ScMgAl [#65] was studied in r2SCAN meta-GGA, where its formation enthalpy equals -0.26 eV per atom.
Within DFT (PBE), Na<sub>13</sub>Zn<sub>4</sub>As<sub>3</sub> [#160] is found to have a magnetic moment of 0.00 μB/atom.
Li<sub>3</sub>BiHgS<sub>4</sub> [#8] was studied in r²SCAN+rVV10, where its computed min. direct gap equals 1.61 eV.
CoNi<sub>5</sub>Cu [#8] was studied in r2SCAN meta-GGA, where its volume equals 10.7 Å3/atom.
Within r2SCAN meta-GGA, SrPd [Pnma] is found to have a volume of 27.1 Å3/atom.
Within r²SCAN+rVV10, Ba2AsI [R-3m] is found to have a crystal density of 4.80 g cm⁻³, an energy relative to competing phases of -80 meV per atom and a cohesive energy E<sub>c</sub> of 4.00 eV per atom.
Tl<sub>2</sub>Pb<sub>2</sub>Te<sub>3</sub> [#43] was studied in r²SCAN+rVV10, where its crystal density equals 8.51 g cm⁻³, its energy relative to competing phases equals 31 meV per atom and its cohesive energy E<sub>c</sub> equals 3.04 eV per atom.
Within r²SCAN+rVV10, Ba<sub>2</sub>La<sub>6</sub>O<sub>11</sub> [#166] is found to have a volume of 17.3 Å3/atom.
Within r²SCAN+rVV10, Ge<sub>3</sub>O<sub>4</sub>F<sub>4</sub> [#14] is found to have a magnetic moment of 0.00 μB/atom.
Within r2SCAN meta-GGA, SrCa<sub>2</sub>BiN [#51] is found to have a formation enthalpy of -1.16 eV per atom.
NaAcSe2 [R-3m] was studied in r²SCAN+rVV10, where its volume equals 30.0 Å3/atom.
ZrTiCu2 [Fm-3m] was studied in r2SCAN meta-GGA, where its crystal density equals 6.92 g cm⁻³, its energy relative to competing phases equals 57 meV per atom, its cohesive energy E<sub>c</sub> equals 4.64 eV per atom and its N(E<sub>F</sub>) equals 0.51 per eV per atom.
Gd<sub>2</sub>Cl<sub>3</sub> [#12] was studied in r²SCAN+rVV10, where its magnetic moment equals 0.00 μB/atom.
In<sub>2</sub>AlI<sub>7</sub> [#1] was studied in DFT (PBEsol), where its formation enthalpy equals -0.52 eV per atom.
Within r2SCAN meta-GGA, RbNiFeF<sub>6</sub> [#187] is found to have a volume of 15.5 Å3/atom.
Cu5O2(PO4)2 [P-1] was studied in r2SCAN meta-GGA, where its formation enthalpy equals -1.45 eV per atom.
Within HSE06 hybrid DFT, Lu<sub>3</sub>NS<sub>3</sub> [#161] is found to have a computed min. direct gap of 3.41 eV.
Within DFT (PBEsol), Rh<sub>2</sub>Sb [#225] is found to have a resistivity of a square wire of width 8 nm at room temperature of 20.2 uOhm cm.
Within HSE06 hybrid DFT, BaGa2As2 [P21/c] is found to have a computed E<sub>gap</sub> of 1.73 eV.
Within r²SCAN+rVV10, Cu3PSe4 [Pmn21] is found to have a magnetic moment of 0.00 μB/atom.
AgMnF5 [C2/c] was studied in r²SCAN+U, where its formation enthalpy equals -2.18 eV per atom.
PbO [#113] was studied in r²SCAN+rVV10, where its crystal density equals 9.91 g cm⁻³, its energy relative to competing phases equals 31 meV per atom and its cohesive energy E<sub>c</sub> equals 4.22 eV per atom. Experimentally, PbO (phase not stated) has a density of 9.53 g/cm³ and a cohesive energy of 661.5 kJ/mol, or 3.428 eV per atom (standard enthalpy of atomisation at 298 K).
Within r2SCAN meta-GGA, WRe<sub>2</sub>OsN [#186] is found to have a crystal density of 19.73 g cm⁻³, a cohesive energy E<sub>c</sub> of 7.36 eV per atom and a N(E<sub>F</sub>) of 0.424 per eV per atom.
Tl<sub>2</sub>O [#166] was studied in r²SCANh, where its computed E<sub>gap</sub> equals 1.18 eV.
LuFe<sub>2</sub>Si<sub>2</sub> [#139] was studied in r2SCAN meta-GGA, where its bulk modulus B equals 133 GPa.
UTa4C5 [I4/m] was studied in r2SCAN meta-GGA, where its formation enthalpy equals -0.61 eV per atom.
Within DFT (PBE), CoIn<sub>2</sub> [#70] is found to have a magnetic moment of 0.00 μB/atom.
Within DFT (PBE), In2WO4 [Fd-3m] is found to have a magnetic moment of 0.00 μB/atom.
Within r²SCAN+U, with Eu²⁺ and U = 5 eV, EuH<sub>2</sub> [#62] is found to have a lowest empty 4f level in r2SCAN+U of 11.3 eV and a position of the highest occupied 4f level (r2SCAN+U) of 1.0 eV.
Within r²SCAN+rVV10, antifluorite K<sub>2</sub>ReCl<sub>6</sub> [#225] is found to have a crystal density of 3.45 g cm⁻³, an energy relative to competing phases of -102 meV per atom and a cohesive energy E<sub>c</sub> of 3.60 eV per atom. In the lab, it shows a density of 3.34 g/cm³.
Na<sub>2</sub>CuBe<sub>3</sub>P<sub>3</sub> [#186] was studied in r²SCAN+rVV10, where its formation enthalpy equals -0.43 eV per atom.
AgFe<sub>2</sub>OF<sub>5</sub> [#51] was studied in r²SCAN+U, where its maximum local moment m<sub>max</sub> equals 3.78 μ_B, its net magnetization equals 0.00 T and its lowest energy among non-FM spin configurations, referenced to FM equals -253.7 meV per magnetic atom.